DFT results

With r2SCAN+rVV10, we obtain for Ba4N2F [R-3m] an absorption of a small sphere in water (400 to 700 nm) of 10 μm²/μm³ and an absorption of a small sphere in water (700 to 1350 nm) of 2.3 μm²/μm³.
Calculations on AlGaLa [P-6m2] with r2SCAN meta-GGA yield a volume of 24.7 Å³/atom.
Calculations on NpCaBa2S6 [P21/c] with r2SCAN+rVV10 yield a mean Bader charge (Ba) of 1.53 e, a mean Bader charge (Ca) of 1.50 e, a mean Bader charge (Np) of 2.03 e and a mean Bader charge (S) of -1.10 e.
With r2SCAN meta-GGA, we obtain for Sr2LiGe3 [Fmmm] a volume of 25.0 Å³/atom.
Calculations on MoP4O12 [C2/c] with r2SCAN+U shifted to the HSE06 gap yield a refractive index at 589 nm (at 39° from c) of 1.73, a refractive index at 589 nm (along b) of 1.75 and a refractive index at 589 nm (at 11° from a) of 1.99.
Calculations on La6SiSb2S3 [C2/m] with r2SCAN+rVV10 yield a reflectance (450 nm) of 33 %, a reflectance (550 nm) of 30 %, a reflectance (633 nm) of 29 % and a reflectance (650 nm) of 28 %.
With r2SCAN meta-GGA, we obtain for Al2InPt2PdZr3 [Amm2] an elastic constant (C11) of 186 GPa, an elastic constant (C12) of 134 GPa, an elastic constant (C13) of 123 GPa, an elastic constant (C22) of 244 GPa, an elastic constant (C23) of 94.4 GPa and an elastic constant (C33) of 256 GPa.
Calculations on Au2PdLa6 [P21/c] with r2SCAN meta-GGA yield a states at Fermi level with spin-orbit coupling of 1.02 per eV per atom.
Calculations on C8H6N2O2 [P-1] with r2SCAN+rVV10 shifted to the HSE06 gap yield a refractive index at long wavelengths of 1.94, an electronic permittivity of 3.78, a refractive index at 589 nm of 2.14, a birefringence at long wavelengths of 0.789, a birefringence at 589 nm of 1.163 and an onset of direct absorption at 1 per μm of 2.85 eV.
Calculations on EuK2P4O12 [I-4] with r2SCAN meta-GGA yield a field gradient Vzz (K) of -2.18 ×10²¹ V/m², a field gradient's asymmetry (K) of 0.16, a quadrupole coupling size (K) of 3.18 MHz, a highest NQR line (K) of 1.60 MHz, a field gradient Vzz (Eu) of 0.60 ×10²¹ V/m² and a field gradient's asymmetry (Eu) of 0.00.
With r2SCAN+U, we obtain for double perovskite Sc2MnNiO6 a site moments (Ni) of 1.65 μB and a site moments (Mn) of 2.65 μB.
With r2SCAN meta-GGA, we obtain for AuNb4Ta4 [I4/mmm] (remark: metallic, and in good metals electrons carry most of the heat) a bulk over shear modulus of 3.12, a longitudinal sound speed of 4.58 km/s, a transverse sound speed of 2.17 km/s, a mean sound speed of 2.44 km/s, a Debye temperature of 278 K and a minimum lattice thermal conductivity of 0.72 W/(m K).
With r2SCAN meta-GGA, we obtain for Ta4Ni2N [Fd-3m] an absorption of a small sphere in water (400 to 700 nm) of 11 μm²/μm³ and an absorption of a small sphere in water (700 to 1350 nm) of 4.6 μm²/μm³.
Calculations on Pt2Li6O7 [P-1] with r2SCAN meta-GGA yield a volume of 9.7 Å³/atom.
With r2SCAN meta-GGA, we obtain for Zr6AsCl15 [Im-3m] a calculated band gap of 1.49 eV.
With HSE06 hybrid DFT, we obtain for FeGeOTe [P4/nmm] a calculated least direct gap of 0.44 eV.